Simulation summary

PBE+D3(BJ) gives cubic perovskite MgAgF3 an incompressibility of 85 GPa.
DFT-PBE gives ordered AlP0.25As0.75 (R3m) an incompressibility of 71 GPa.
SevenNet-0 (machine-learned potential) predicts that Ag2ScAlO4 (P-3m1) has an incompressibility of 129 GPa.
Measurements on Ta (Im-3m) find a bulk modulus of 196.1 GPa (300 K, from single-crystal elastic constants). DFT-PBEsol gives Ta (Im-3m) an incompressibility of 211 GPa.